{"compound": "Ga₃AlB₂AsSb₅", "space_group": "Cm, monoclinic", "method": "DFT (LDA)", "mixing energy relative to Ga₃Al₃AsSb₅ and Ga₃B₃AsSb₅ in the P1 structure [meV atom⁻¹]": 34.35}
{"compound": "Ga₃Al₂BAsSb₅", "space_group": "Cm, monoclinic", "method": "DFT-r2SCAN", "remark": "doubtful: it includes the strain energy of another functional's geometry", "mixing energy relative to Ga₃Al₃AsSb₅ and Ga₃B₃AsSb₅ in the P1 structure [meV atom⁻¹]": 15.34}